Calculated properties

A neutral C-on-Si antisite in SnSi4C5 (I-4) (40-atom cell, from the pure elements) was studied in DFT (PBE) (remark: doubtful: it includes the strain energy of another functional's geometry), where its defect formation energy equals 3.21 eV. chalcopyrite BeSnAs₂ (No. 122) was studied in DFT (r2SCAN), where its volume equals 22.2 Å³ per atom. BaSeS (No. 9) was studied in DFT (PBEsol), where its bulk modulus equals 38 GPa. Within DFT (PBEsol), the ordered Zr₀.₅Ti₀.₅O₂ (010) surface (No. 11) (5.4 Å film) is found to have a mean distance to the nearest neighbour of 1.862 Å, a distance between the film's outermost nuclei of 4.952 Å and a shortest distance between two atoms of 1.790 Å. Within DFT (PBE), AlInGa4N6 (Cm) is found to have a hole mass (harmonic mean over directions) of 0.432 m_e and an energy of mixing from AlIn5N6 and AlGa5N6 in the P31m structure of 17.61 meV/atom. A neutral Hg vacancy defect in PbHgS₂ (No. 160) (28-atom cell) was studied in DFT (LDA), where its computed widest gap near the Fermi level equals 1.062 eV and its computed gap between filled and empty levels equals 0.000 eV. Within DFT (r2SCAN), hexagonal close-packed Y is found to have a density of states within about 0.2 eV of the Fermi level of 1.808 states/eV per atom. Within r2SCAN+D3(BJ), ordered W₀.₄Mo₀.₆S₀.₆Se₁.₄ (No. 8) (remark: doubtful) is found to have a mean electron mass of 0.64 electron masses. A neutral vacancy in Ge (No. 164) (36-atom cell) was studied in DFT (PBEsol), where its mean outward shift of the defect site's first shell of neighbours equals -0.365 Å and its largest shift of a host atom equals 0.457 Å. Pb2ZrRuO6 (I4/m) was studied in revTPSS, where its net moment equals 0.20 μB per atom. Within MEAM (force field), the fcc Co (110) surface (12.4 Å film) is found to have a surface energy of 2.25 J/m². Measurements on Co (Fm-3m) find a mean surface energy of 2.282 J/m² (high temperature, near melting point). The (001) surface of AgO4I (I41/a) (5.8 Å film) was studied in DFT (LDA) (remark: doubtful: this method may have relaxed the cell to another structure than the given one), where its work function equals 6.77 eV.